InGaZnO4 in a low-density amorphous state at 4.75 g/cm³, O atom (bonded to 3 In; 3.38 Å from the defect) at interstitial H (charge +1; as a hydroxyl; nearest metals In at 2.7 Å, In at 2.8 Å, Zn at 2.9 Å, In at 3.2 Å and In at 3.6 Å) / r2SCAN (remark: not checked against measurements; a learned potential made the glass; includes a lasting rearrangement of the glass; without the cell's charged background, about 0.2 eV higher per unit of positive charge; with the core hole its sign may differ) / initial-state chemical shift of the O 1s binding energy from its mean in the defect-free film 0.14 eV / initial-state O 1s core-level binding energy shift relative to the same atom in the defect-free structure 0.21 eV